First-principles data

Formula  Space group  Case  Method  Remark  Conduction-band effective mass [m₀]
C10H10F6ClN2P  C2/m  -  r²SCAN+D3(BJ)  doubtful  3.47
RbICl2  P63/mmc  -  SOGGA11  -  0.89
Cd6S2SeTe3  Cm  -1% biaxial strain in the (001) plane  MS2  -  0.10
n = 2 Ruddlesden–Popper Sr3Ti2O7  -  -4.5% biaxial strain in the (110) plane, other dimensions held  PBEsol  -  0.53
SrAsH  R3m  -1.5% biaxial strain in the (0001) plane  PBEsol+D3  -  0.33
Hg4SnTe4Se  Cm  -  r2SCAN  -  0.15
Pd2GeO6  C2/m  -  r²SCAN+D3(BJ)  -  0.97
C6H8N2O2  P21/c  -  OFR2  -  2.57
Sr3TiSiO7  I4mm  -  HSEsol  -  0.56
chalcopyrite copper aluminum diselenide  -  -  GLLB-SC  -  0.16
NaC9H7O7  P-1  -1.5% uniaxial strain along [001]  PBEsol  doubtful: two programs disagree under PBEsol  6.12
Sn3PtS7Te  R3m  +3% uniaxial strain along [0001], other dimensions held  r2SCAN  doubtful: two programs disagree under PBEsol  0.55
oxygen (O)  P41212  -  rVV10  -  1.81
C14H14N4O4  P-1  +4.5% biaxial strain in the (100) plane, other dimensions held  r²SCAN+D3(BJ)  doubtful  5.12
PtS  P42/mmc  +0.75% biaxial strain in the (001) plane  rSCAN  -  1.05
thiourea (CH4N2S)  P21/c  at 8 GPa  HISS  -  0.91